Calculated properties

Compound	Space group	Case	Functional	Result
rocksalt strontium oxide	-	+0.75% uniaxial strain along [001]	SCAN	E_strain 0.405 meV atom⁻¹; σ_uniaxial (tensile > 0) 1.193 GPa
Ge2N2O	Imm2, #44	+1.6% biaxial strain in the (001) plane, other dimensions held	MACE-MPA-0+D3(BJ) (machine-learned potential)	E_strain 4.965 meV atom⁻¹; mean in-plane stress (negative in compression) 3.514 GPa
In3Ru	P42/mnm, #136	+2% biaxial strain in the (110) plane, other dimensions held	r2SCAN	E_strain 11.56 meV atom⁻¹; mean in-plane stress (negative in compression) 3.919 GPa
ordered Hg0.25Zn0.75Se0.5Te0.5	R3m, #160	+2% uniaxial strain along [1-100], other dimensions held	PBEsol	E_strain 2.542 meV atom⁻¹; σ_uniaxial (tensile > 0) 1.539 GPa